According to r2SCAN+rVV10 on r2SCAN geometries, the recoil ejection of W from the surface of initially clean W(110) with 7.1 O atoms added per nm² (W pushed directly away from the surface along its normal, 10 W-W and 2 W-O bonds holding it, 1.15 Å beneath the uppermost atom, 0.85 nm² cell at 0 K) (remark: the same calculation in r2SCAN missed its lab check on differences between elements' cohesive energies; may be of another electronic state than r2SCAN's; the free atom's calculated spin isn't the real one's) has a vertical dissociation energy for removing a neutral tungsten atom at fixed geometry of 11.79 eV.
According to RPBE on r2SCAN geometries, the recoil ejection of F from the surface of HF-modified a-InGaZnO<sub>4</sub> (1.7 HF per nm² added to the bare surface) (F atom 0.36 Å below the topmost atom, with 1 F-Ga bond to the surface, recoil along the outward surface normal, 1.16 nm² cell, 0 K) (remark: not checked against measurements; a learned potential made the glass) has a vertical dissociation energy for removing a neutral fluorine atom at fixed geometry of 5.34 eV.
At the PBEsol on r2SCAN geometries level, the recoil ejection of MgF3 from the surface of fluorinated MgO(111), with 13.1 bridging F per nm² (outward kick normal to the surface on all of MgF<sub>3</sub> including shared ligands, 3 Mg-O and 6 F-Mg bonds to the surface, Mg 0.96 Å below the highest atom, A = 0.91 nm², T = 0 K) (remark: not checked against measurements) shows an E<sub>removal</sub> (neutral MgF<sub>3</sub> to infinite separation, unrelaxed) of 13.89 eV.
According to RPBE on r2SCAN geometries, the recoil ejection of O from the surface of initially clean Cu(111) with 13.7 O atoms added per nm² (outermost O atom with 3 O-Cu bonds to the surface, recoil along the outward surface normal, 0.66 nm² cell, 0 K) (remark: the same calculation in r2SCAN missed its lab check on differences between elements' cohesive energies) has a vertical dissociation energy for removing a neutral oxygen atom at fixed geometry of 5.91 eV.
According to RPBE on r2SCAN geometries, the recoil ejection of MoH2 from the surface of initially clean Mo(110) with 28.6 H atoms added per nm² (Mo at z<sub>top</sub> − 1.59 Å (z<sub>top</sub> = highest atom), MoH<sub>2</sub> kicked as one unit along the outward normal, bonded to the surface via 6 Mo-Mo and 5 Mo-H, A = 0.84 nm², T = 0 K) (remark: the same calculation in r2SCAN missed its lab check on differences between elements' cohesive energies) has an E<sub>removal</sub> (neutral MoH<sub>2</sub> to infinite separation, unrelaxed) of 6.62 eV.
According to r2SCAN+rVV10 on r2SCAN geometries, the recoil ejection of Al from the surface of F-bearing amorphous Al<sub>2</sub>O<sub>3</sub>, rearranged (Al kicked along the outward surface normal, bonded by 3 Al-O and 1 Al-F bonds, 2.74 Å beneath the topmost atom, 1.11 nm² supercell, T = 0 K) (remark: not checked against measurements; a learned potential made the glass) has a vertical dissociation energy for removing a neutral aluminum atom at fixed geometry of 17.29 eV.
According to r2SCAN, the recoil ejection of SiBr from the surface of Si(100)-(2×1), with one Br on each dimer atom (kick along the outward normal to the group SiBr as a whole, which has 3 Si-Si bonds to the surface and whose Si lies 2.10 Å below the highest atom, 1.18 nm² cell at 0 K) (remark: this method missed its lab check on differences between elements' cohesive energies) has an E<sub>removal</sub> (neutral SiBr to infinite separation, unrelaxed) of 6.16 eV.
According to r2SCAN+rVV10 on r2SCAN geometries, the recoil ejection of H from the surface of GaN(0001), with H on three in four of the top Ga atoms (kick along the outward normal to the H atom, which has 1 H-Ga bond to the surface and is outermost, 1.05 nm² cell at 0 K) (remark: not checked against measurements) has a vertical dissociation energy for removing a neutral hydrogen atom at fixed geometry of 3.54 eV.